{"compound": "LaInHgS3", "space_group": "#63", "method": "PET-OMat-S (machine-learned potential)", "volume [Å³ per atom]": 30.2}
{"compound": "Nb2WMoCo8", "space_group": "P3m1", "method": "HSE06 hybrid DFT", "remark": "doubtful: a missing or small moment may come from starting with too little spin, or none", "volume [Å³ per atom]": 11.9}
{"compound": "Mn3As", "space_group": "#223", "method": "DFT (PBEsol)", "E_f [eV atom⁻¹]": -0.02}
{"compound": "ScMnSn", "space_group": "#62", "method": "HSE06 hybrid DFT", "magnetic moment per atom [Bohr magnetons per atom]": 0.00}
{"compound": "Ba2AuO2Br", "space_group": "R-3m", "method": "DFT-LDA", "remark": "doubtful: it includes the strain energy of another functional's geometry", "E_f [eV atom⁻¹]": -2.25}
{"compound": "AgZn2GaO4", "space_group": "I-42m", "system": "at 4 GPa", "method": "HSEsol", "computed Eg^dir [eV]": 1.821}
{"compound": "IrGe", "space_group": "#62", "method": "DFT (PBEsol)", "DOS within ~0.2 eV of EF [states/eV per atom]": 0.572}
{"compound": "Ga2PAs", "space_group": "#8", "system": "(010)-plane biaxial strain: +3%", "method": "GFN1-xTB (tight binding)", "E_strain [meV/atom]": 15.85, "average in-plane stress (tensile positive) [GPa]": 3.532}